{"compound": "monoclinic HfO2", "space_group": "P21/c, no. 14", "system": "defect pair of a calcium substitutional on hafnium and a tantalum substitutional on hafnium, charge 0, spin 1/2, about C1 symmetry, nucleus: O with 2 Hf at 2.04 to 2.11 Å, 1 O at 2.12 Å and 1 Ca at 2.35 Å, with the most spin", "method": "PBEsol on HSE06 geometries", "remark": "this charge is never the stable one", "a_iso(¹⁷O) [MHz]": -29.7, "electron–nuclear dipolar coupling constant T for ¹⁷O (A∥ = A_iso + 2T) [MHz]": -77.9, "e²qQ/h for ¹⁷O [MHz]": -7.94, "net spin within the atom's Voronoi cell [electrons]": 0.502}
{"compound": "corundum (Al2O3)", "system": "defect pair of a calcium substitutional on aluminum and a lanthanum substitutional on aluminum, charge 0, spin 1/2, about C1 symmetry, nucleus: O with 3 Al at 1.86 to 1.96 Å and 1 Ca at 2.47 Å, with the most spin", "method": "PBEsol on HSE06 geometries", "a_iso(¹⁷O) [MHz]": -37.2, "electron–nuclear dipolar coupling constant T for ¹⁷O (A∥ = A_iso + 2T) [MHz]": -61.4, "e²qQ/h for ¹⁷O [MHz]": -4.83, "net spin within the atom's Voronoi cell [electrons]": 0.386}
{"compound": "monoclinic ZrO2", "space_group": "P21/c, no. 14", "system": "defect pair of a gallium substitutional on zirconium and a titanium substitutional on zirconium, charge 0, spin 1/2, about C1 symmetry, nucleus: O with 1 Ti at 1.96 Å and 1 Zr at 2.15 Å, with the most spin", "method": "DD-PBE0 on HSE06 geometries", "remark": "a lower, rearranged state exists", "a_iso(¹⁷O) [MHz]": -45.0, "electron–nuclear dipolar coupling constant T for ¹⁷O (A∥ = A_iso + 2T) [MHz]": -121, "e²qQ/h for ¹⁷O [MHz]": -13.3, "net spin within the atom's Voronoi cell [electrons]": 0.800}
{"compound": "β-Ga2O3", "space_group": "C2/m, no. 12", "system": "defect pair of a lithium substitutional on gallium and a zirconium substitutional on gallium, charge +1, spin 1, on the Ga site with 4 O at a mean 1.84 Å and the Ga site with 6 O at a mean 2.00 Å, about C1 symmetry, nucleus: O with 3 Ga at 1.86 to 2.00 Å, 4.95 Å from the atom with the most spin", "method": "PBEsol on HSE06 geometries", "a_iso(¹⁷O) [MHz]": -11.2, "electron–nuclear dipolar coupling constant T for ¹⁷O (A∥ = A_iso + 2T) [MHz]": -14.6, "e²qQ/h for ¹⁷O [MHz]": 2.77, "net spin within the atom's Voronoi cell [electrons]": 0.181}
{"compound": "HfZrO4", "space_group": "Pc, no. 7", "system": "defect pair of a gallium substitutional on hafnium and a tungsten substitutional on hafnium, polar orthorhombic phase, Hf and Zr in alternate (001) planes, charge -2, spin 3/2, about C1 symmetry, nucleus: O with 2 Zr at 2.11 to 2.23 Å, 1 W at 2.19 Å and 1 Hf at 2.26 Å, 2.19 Å from the atom with the most spin", "method": "DD-PBE0 on HSE06 geometries", "a_iso(¹⁷O) [MHz]": -3.65, "electron–nuclear dipolar coupling constant T for ¹⁷O (A∥ = A_iso + 2T) [MHz]": 1.60, "e²qQ/h for ¹⁷O [MHz]": -1.86, "net spin within the atom's Voronoi cell [electrons]": 0.081}